First-principles data

Formula & Space group & Method & Lattice parameter a [Å] & Lattice parameter c [Å] \\
\hline
Pb3ZrTi2O9 & No. 99 & PBEsol & 3.954 & 12.59 \\